Computed values

| Compound | Symmetry | Case | Functional | Result |
|---|---|---|---|---|
| Nb4AlN5 | C2/m, No. 12 | (100) plane strained biaxially by -1% | PBE | cell volume per atom 10.3 Å³/atom |
| ZrVSe2Te2 | - | two-dimensional (2D) nanosheet | LDA | spin polarization near E_F 59.16 %; largest atomic spin magnetic moment 1.092 Bohr magnetons |